DFT results

Within DFT (r2SCAN), Cu2 In2 Ir1 Pd1 Ti2 (space group P-4m2, no. 115) is found to have an elastic stiffness constant C11 of 241 GPa, an elastic stiffness constant C12 of 84.8 GPa, an elastic stiffness constant C13 of 152 GPa, an elastic stiffness constant C33 of 168 GPa, an elastic stiffness constant C44 of 70.0 GPa and an elastic stiffness constant C66 of 11.5 GPa.